DFT results

| compound | symmetry | theory | CIELAB lightness L* | CIELAB red-green coordinate a* | color parameter b* | C* value in CIELAB color space |
|---|---|---|---|---|---|---|
| Ag7In2Ga2 | C2/m | r2SCAN | 91 | -1 | 2 | 2 |
| UNi2P2 | I4/mmm | r2SCAN | 77 | 1 | 10 | 10 |
| Sr3IrGe3 | Cmcm | r2SCAN | 73 | -2 | 5 | 5 |
| Ca3CuAu | C2/m | r2SCAN | 87 | -1 | 9 | 9 |
| TiTaFe4 | F-43m | r2SCAN | 82 | -1 | 5 | 5 |
| Ca2BiO4 | Pbam | r2SCAN | 47 | -3 | -8 | 9 |
| Ag5Au2Zn4 | C2/m | r2SCAN | 89 | 5 | 8 | 9 |
| Zr4PSe5 | C2/m | r2SCAN | 70 | 3 | 9 | 10 |